DFT results

At the DFT-r2SCAN level, cubic Fe (No. 227) shows a states at the Fermi level per eV per atom of its element (Fe 3d) of 0.13.
According to DFT-r2SCAN, tetragonal Al$_{4}$Au$_{3}$CuSr$_{2}$ (No. 115) has a colour CIELAB (L*) of 85, a colour CIELAB (a*) of -1, a colour CIELAB (b*) of 0.00 and a colour CIELAB (C*) of 1.
According to r2SCAN+rVV10 shifted to the HSE06 gap, monoclinic C$_{10}$H$_{20}$O$_{6}$ (No. 4) has a refractive index at 589 nm (at 5° from a) of 1.55, a refractive index at 589 nm (along b) of 1.56 and a refractive index at 589 nm (nearly perpendicular to the ab plane) of 1.57.
According to DFT-r2SCAN, tetragonal Ge$_{2}$Ir$_{4}$La (No. 136) has an absorption of a small sphere in water (400 to 700 nm) of 11 μm²/μm³ and an absorption of a small sphere in water (700 to 1350 nm) of 3.2 μm²/μm³.
At the r2SCAN+U level, monoclinic MoO$_{4}$VZn (No. 15) shows an elastic constant (C44) of 52.3 GPa, an elastic constant (C55) of 55.1 GPa, an elastic constant (C66) of 76.5 GPa, an elastic constant (C15) of 6.9 GPa, an elastic constant (C25) of -3.4 GPa and an elastic constant (C35) of 10.0 GPa.
At the r2SCAN+rVV10 level, monoclinic CLa$_{6}$Se$_{5}$ (No. 12) shows a mean Bader charge (La) of 1.57 e, a mean Bader charge (C) of -2.16 e and a mean Bader charge (Se) of -1.45 e.
According to r2SCAN+rVV10, monoclinic NpSe$_{6}$Tl$_{3}$U$_{2}$ (No. 12) has an other spins edge below the valence band top of 1.38 eV and an other spins edge above the conduction band bottom of 0.43 eV.
At the DFT-r2SCAN level, orthorhombic AlCu$_{6}$Mg$_{5}$ (No. 71) shows a permittivity at 633 nm (ε1) of -11 and a permittivity at 633 nm (ε2) of 29.
According to r2SCAN+U, V2MoF8 (C2/m) has a shear modulus of 31.7 GPa, a Young's modulus of 84.1 GPa, a Poisson ratio of 0.33, a density of 4.13 g/cm³, a hydrostatic bulk modulus of 78.5 GPa and a universal anisotropy index of 2.4.
According to DFT-r2SCAN, orthorhombic AuMg$_{8}$Sn$_{2}$ (No. 71) has an electrons per atom (filled shells, Au 5d) of 9.8, a band centre from the Fermi level (filled shells, Au 5d) of -5.44 eV, an electrons per atom (filled shells, Sn 5s) of 1.8, a band centre from the Fermi level (filled shells, Sn 5s) of -7.81 eV, an electrons per atom (filled shells, Sn 5p) of 4.4 and a band centre from the Fermi level (filled shells, Sn 5p) of -2.98 eV.
According to r2SCAN+U shifted to the HSE06 gap, orthorhombic O$_{7}$V$_{3}$Zn (No. 62) has a refractive index at long wavelengths of 2.05, an electronic permittivity of 4.20, a refractive index at 589 nm of 2.11, a birefringence at long wavelengths of 0.198, a birefringence at 589 nm of 0.204 and a Abbe number of 22.
According to DFT-r2SCAN, RuAl6 (Cmcm) has a states at the Fermi level of 0.26 per eV per atom.